| crystal | space group | functional | lowest optical phonon at the zone centre (negative if imaginary) [cm⁻¹] |
|---|---|---|---|
| orthorhombic KAg2 intermetallic | Imma | PBEsol | 44.68 |